DFT results

formula, space group, system, measured, method, result
monoclinic Sr2ScSbO6, -, -, Sr2ScSbO6 (tetragonal): density 5.49 g/cm³, DFT-r2SCAN, energy above the convex hull 0.0 meV per atom; crystal binding energy relative to isolated atoms 5.69 eV per atom; ρ_calc 5.58 g/cm3; formation energy E_f calculated with spin–orbit coupling (SOC) -2.960 eV per atom
Ca9Bi3N2, P-3m1, -, -, r²SCAN+rVV10, average QTAIM charge of Ca 1.30 e; average QTAIM charge of Bi -2.22 e; average QTAIM charge of N -2.05 e
La6Ge2AsSe3, C2/m, -, -, r²SCAN+rVV10, real dielectric function ε_1(633 nm) 5.6; absorptive part ε_2 of the complex permittivity for 633 nm light 6.5
CsLu(BH4)4, I41/a, -, -, r²SCAN shifted to the HSE06 gap, threshold energy for direct absorption of 1 per micrometer 7.67 eV; calculated onset–gap separation (E_onset − E_gap) 0.03 eV; threshold energy for direct absorption of 10 per micrometer 7.77 eV; α_direct at λ = 589 nm 0.00 per μm; maximum theoretical PV efficiency for a 0.5-micrometer-thick absorber (direct absorption only) 0.0 %
AgZn2, Fd-3m, -, -, DFT-r2SCAN, DOS at the Fermi level 0.18 per eV per atom
Sr4SeBr6, P42/nmc, -, -, r²SCAN+rVV10, average Bader volume per Sr atom 20.0 Å^3; average Bader volume per Se atom 50.9 Å^3; average Bader volume per Br atom 40.6 Å^3
Sr3Zn4Si4, Immm, -, -, DFT-r2SCAN, average interband dielectric loss factor ε″ over the 800–2500 nm band 13
beta-triniobium octabromide, -, -, -, r²SCAN+rVV10, magnetic moment per atom 0.0 μB/atom
Ni2Mn3Sb(PO4)6, P1, 121Sb nuclear gamma resonance (NGR) spectrum, -, DFT-r2SCAN, Sb Mössbauer shift δ (w.r.t. InSb) 9.45 mm/s; Sb Mössbauer quadrupole coupling constant e²qQ 0.97 mm/s; principal component of the electric field gradient at the antimony site 2.22 ×10²¹ V/m²; asymmetry parameter of the electric field gradient at Sb 0.98
RaFe2Cl8, P-1, -, -, r²SCAN+U+rVV10, nearest-neighbour bond length d(Fe–Cl) 2.19 Å; nearest-neighbour bond length d(Ra–Cl) 3.23 Å
BaNi3, P63/mmc, -, -, DFT-r2SCAN, ρ × λ (worst axis) 149 ×10⁻¹⁶ Ω m²
LaPt2GeSb, P21/m, -, -, DFT-r2SCAN, stiffness matrix element C44 43.4 GPa; stiffness matrix element C55 50.2 GPa; stiffness matrix element C66 18.2 GPa; stiffness matrix element C15 10.7 GPa; stiffness matrix element C25 -3.7 GPa; stiffness matrix element C35 2.7 GPa
BaRh4Si4, I4/m, -, -, DFT-r2SCAN, "ħω_p (intraband, unscreened) 3.34 eV; minimum unscreened plasma energy over polarizations 2.72 eV; energy of the lowest plasmon mode 13.80 eV; negative of the ratio of the real to the imaginary part of the permittivity at 633 nm 0.09; solar absorptivity of the opaque material 45 %; visible light transmittance of a 10 nm film 30 %"
C8H20F4O4Te, P21, -, -, r²SCAN+rVV10, average volume per atom 9 Å³ per atom
LaMnNi2, R-3m, -, -, DFT-r2SCAN, heat of formation -0.2 eV per atom
HfTi2NiCu2Al3, Amm2, -, -, DFT-r2SCAN, average Bader volume per Hf atom 14.5 Å^3; average Bader volume per Ti atom 11.2 Å^3; average Bader volume per Ni atom 24.7 Å^3; average Bader volume per Cu atom 22.4 Å^3; average Bader volume per Al atom 9.2 Å^3
inverse Heusler Fe2CoGa, -, -, -, DFT-r2SCAN, heat of formation -0.1 eV per atom
C24H16CuF6O4, P-1, -, -, DFT-HSE06, calculated direct gap E_g^dir 3.07 eV
Zn2Mn(AsO4)2, P-1, -, -, r²SCAN+U, average QTAIM charge of Zn 1.42 e; average QTAIM charge of Mn 1.58 e; average QTAIM charge of As 2.83 e; average QTAIM charge of O -1.26 e
Y2Zn2In3, Cmcm, -, -, DFT-r2SCAN, interband imaginary permittivity ε″ at 3 eV 16; interband imaginary permittivity ε″ at 5 eV 7.0
MnCr2SnO6, R3, -, -, r²SCAN+U, heat of formation -2.1 eV per atom
Tc3P, I-42m, -, -, DFT-r2SCAN, principal component of the electric field gradient at the phosphorus site 3.61 ×10²¹ V/m²; asymmetry parameter of the electric field gradient at P 0.91
MgNiAs2O7, P21/c, -, -, r²SCAN+U, magnitude of C_Q(Ni) 26.9 MHz; highest nuclear quadrupole resonance frequency of nickel 13.7 MHz
Zr3SnCN, P-3m1, -, -, DFT-r2SCAN, interband imaginary permittivity ε″ at 0.5 eV 56; interband imaginary permittivity ε″ at 0.75 eV 52; interband imaginary permittivity ε″ at 1 eV 36; interband imaginary permittivity ε″ at 1.25 eV 28; interband imaginary permittivity ε″ at 1.5 eV 27; interband imaginary permittivity ε″ at 2 eV 23
Hf2Zr3, C2/c, -, -, DFT-r2SCAN, principal component of the electric field gradient at the hafnium site 8.32 ×10²¹ V/m²; asymmetry parameter of the electric field gradient at Hf 0.05; magnitude of C_Q(Hf) 678 MHz; highest nuclear quadrupole resonance frequency of hafnium 145 MHz
Sr5Mo2P7, P-1, -, -, r²SCAN+rVV10, electron DOS effective mass 1.6 m_e; N_c at 300 K 5e+19 cm^-3; spacing of the two lowest CBs 0.12 eV; valence-band hole effective mass 2.5 m_e; density-of-states mass m_d* for holes 2.4 m_e; hole effective density of states (Nv) at 300 K 9.3e+19 cm^-3
SrBi2Cu2O4Se2, I4/mmm, -, -, r²SCAN+rVV10, 450 nm reflectance 16 %; 550 nm reflectance 18 %; 633 nm reflectance 12 %; 650 nm reflectance 11 %
Ta6CrGa2, P-62m, -, -, DFT-r2SCAN, CIE 1976 lightness 78; a* value 1; b* (CIELAB color) 3; metric chroma C*_ab 3
reidite (zirconium(IV) silicate), -, -, "ZrSiO4 (phase not stated): electronic permittivity 3.8 (refractive index squared); ZrSiO4 (zircon, I41/amd): refractive index 1.92 (at 589 nm, 298 K), size of the birefringence 0.059 (at 589 nm)", r²SCAN shifted to the HSE06 gap, refractive index in the long-wavelength limit 1.97; high-frequency dielectric constant 3.88; refractive index n (λ = 589 nm) 2.00; Δn (long-wavelength limit) 0.017; Δn at 589 nm 0.019; reciprocal dispersive power 51
V4Rh5Zn, P4/mmm, -, -, DFT-r2SCAN, nearest-neighbour bond length d(V–Rh) 2.56 Å; nearest-neighbour bond length d(Rh–Zn) 2.64 Å
Zr3NiIrCuAl3, P-6, -, -, DFT-r2SCAN, principal component of the electric field gradient at the aluminum site -0.81 ×10²¹ V/m²; asymmetry parameter of the electric field gradient at Al 0.83; magnitude of C_Q(Al) 2.88 MHz; highest nuclear quadrupole resonance frequency of aluminum 0.784 MHz
SrB4Se7, Pmn21, -, -, DFT-r2SCAN, average Bader volume per Sr atom 20.4 Å^3; average Bader volume per B atom 6.9 Å^3; average Bader volume per Se atom 26.3 Å^3